Compound & Space group & System & Theory & Remark & Result \\
\hline
the asymmetric 83° grain boundary (0 1 -3)/(-5 6 7) in D022 Al3Ti & - & - & PBEsol & not checked against measurements & grain boundary energy 1.33 J/m² \\
adsorbate-free Si(100) with buckled Si-Si dimers in a p(2×2) arrangement & - & C atom (bonded to 3 H and N; one of 6 alike) of intact adsorbed Al(NMe2)3, adsorbed at a surface density of 0.85 × 10¹⁴ per cm² & r2SCAN ΔSCF on r2SCAN+rVV10 geometries & its lab check passed, but had no case like this & core-level C 1s binding energy (from the vacuum level of the adsorbate-free surface, calibrated to one measured line) 290.86 eV \\
the reaction AlH(CH3)2I* + ScI2* → Al(CH3)2I* + ScHI2* on Al/Sc-terminated Al3Sc(111) & - & - & rev-vdW-DF2 & this method missed its lab check; the barrier may be too low, as DFT didn't follow the whole path; a lower minimum lies just before the saddle; the top lies below the separated reactants or products & activation barrier from the separately adsorbed reactants -0.14 eV \\
amorphous phase of In-Ga-Zn-O with 10:1:1 cation stoichiometry & - & Ga atom (bonded to 4 O; 3.59 Å from the defect) at an O vacancy holding two H (charge +2; as one H on metal and a hydroxyl; the missing O was bonded to 3 In; nearest metals In at 1.8 Å, In at 2.3 Å, In at 2.3 Å, In at 3.2 Å and In at 3.6 Å) & LAK on r2SCAN geometries & such values missed their lab check; a learned potential made the glass & quadrupole coupling C_Q of ⁷¹Ga 13.0 MHz \\
clean β-Si₃N₄(0001) slab & - & Si atom (in Cl3Si; bonded to 3 Cl, and to N of the surface) of reacted SiCl4 (split into Cl3Si (on N and Si) and Cl (on Si)), adsorbed at a surface density of 0.67 × 10¹⁴ per cm² & r2SCAN ΔSCF on r2SCAN+rVV10 geometries & not checked against measurements; the surface is metastable, as it has a lower form; other products may be lower & core-level Si 2p3/2 binding-energy shift (relative to Si bonded to 4 Cl in gaseous SiCl4) -0.93 eV; initial-state part of the Si 2p3/2 shift (relative to Si bonded to 4 Cl in gaseous SiCl4) 0.38 eV; final-state (screening) part of the Si 2p3/2 shift (relative to Si bonded to 4 Cl in gaseous SiCl4) -1.31 eV \\
TiC & Fm3̄m, No. 225 & randomly distributed substitutional O on C sites, c = 12.0/100 per lattice site, or 24% relative to C sites only & LDA on PBEsol geometries & - & density of states at the Fermi level 0.33 states/(eV atom) \\
amorphous InGaZnO₄ with a low mass density of 4.75 g cm⁻³ & - & O atom (neighbours Ga at 1.91 Å (which has 4 O), In at 2.05 Å (5 O), In at 2.25 Å (5 O), In at 2.65 Å (6 O)), defect-free, melt-quenched sample 2, broadened by 1 eV, energy scale aligned to the experimental peak of ZnO & LAK with a full core hole on r2SCAN geometries & not checked against measurements; a learned potential made the glass & peak cross-section of the O K-edge absorption (1st of 2 peaks) 0.88 Mb; peak cross-section of the O K-edge absorption (2nd of 2 peaks) 0.76 Mb \\
non-crystalline In-Zn oxide of metal composition In:Zn = 1:2 & - & Zn atom (neighbours O at 1.92, 1.93 and 1.98 Å; nearest metal Zn at 2.72 Å; 2.02 Å from the defect) at an O vacancy (charge +1; the missing O was bonded to 4 Zn; nearest metals Zn at 1.9 Å, Zn at 1.9 Å, Zn at 2.0 Å, Zn at 2.4 Å and Zn at 3.4 Å) & HSE06 on r2SCAN geometries & not checked against measurements; a learned potential made the glass; it may ionize in a larger cell; the isotropic part lacks core polarization; this form is never the stable one in HSE06 & isotropic ⁶⁷Zn hyperfine coupling 132 MHz; principal ⁶⁷Zn hyperfine value (smallest in size) 124 MHz; principal ⁶⁷Zn hyperfine value (middle in size) 126 MHz; principal ⁶⁷Zn hyperfine value (largest in size) 146 MHz \\
gaseous GaMe2(OMe) & - & name: methoxodimethylgallium & ωB97M-V//ωB97X-D3(BJ) & - & O 2p share of the orbital emptied by vertical ionization 63 %; C 2p share of the orbital emptied by vertical ionization 18 %; H 1s share of the orbital emptied by vertical ionization 12 %; root-mean-square radius of the orbital emptied by vertical ionization 1.7 Å \\
CNH adsorbed on N/Ti-terminated TiN(100) & - & - & rev-vdW-DF2 & - & net Bader charge on the adsorbate -0.32 e; work function change on adsorption (one adsorbate per 1.07 nm²) 0.23 eV; highest harmonic wavenumber of the adsorbate 3365 cm-1 \\
reaction Ru(Me-amd)2(CO)* → Ru(Me-amd)2* + CO* on Ru/Si-terminated CsCl-type RuSi(110) & - & Me-amd: N,N'-dimethylacetamidinate & optB88-vdW//rev-vdW-DF2 & this method puts whole depositions too far uphill & reaction energy (each species adsorbed separately) -0.22 eV \\
Y,Ta-codoped polar orthorhombic HfO₂ (Pca2₁) with 12.5% Y and 12.5% Ta on the cation sites & - & unstressed, one Hf₂₄Y₄Ta₄O₆₄ SQS, uniform polarization inversion, polar → tetragonal → reversed polar & LDA & not checked against measurements & switching barrier 54.9 meV per formula unit; energy of the reversed state relative to the start, with the dopants left in place -2.1 meV per formula unit; spontaneous polarization (half the charge switched along c) 56.0 μC/cm² \\